crystal & symmetry & method & electronic DOS in a window of about ±0.2 eV centered on the Fermi energy [states/eV per atom] \\
\hline
MoPtS₂Se₂ & P6̄m2 & PBEsol & 0.518 \\